Simulation summary

Compound & Space group & Case & Theory & Strain along the (001) plane normal [%] \\
\hline
Ruddlesden-Popper Sr3Mo2O7 & I4/mmm & +2% biaxial strain in the (001) plane & GGA-PBE & -1.381 \\
CdAs2 (cadmium diarsenide) & I4_122 & +2% biaxial strain in the (001) plane & GGA-PBEsol & -1.584 \\